Simulation summary

La2Ru2In (space group Immm) by r2SCAN => bare intraband plasma frequency ħω_p 3.66 eV, minimum Drude plasma frequency over polarization directions 3.10 eV, lowest plasmon frequency 11.98 eV, solar-weighted absorptance of an optically thick sample 42 %, VLT (10 nm film) 21 %, energy width ΔE of the hyperbolic window 0.00 eV
Y6Ni2Zn (space group Immm) by r2SCAN => L* (CIELAB colour) 79, CIE 1976 a* coordinate 1, b* value 3, chroma in the CIE L*a*b* colour space 3